First-principles data

transition-state theory on optB88-vdW//r2SCAN+rVV10 (no better than guessing on published processes) run on bare Ru(0001) versus bare amorphous Al2O3, initial uptake of bis(ethylcyclopentadienyl)ruthenium with no inhibitor, precursor at 10 Pa (remark: r2SCAN+rVV10 missed its lab check on sticking probabilities; first steps on ideal surfaces, not a film's selectivity; one patch of a glass that a learned potential made; this approach missed its lab check on selectivity; uptake on Ru(0001) may be too high; uptake on bare Al2O3 may be too high) finished: log10 of the uptake rate on Ru(0001) over that on bare Al2O3 (150 °C) = 0.0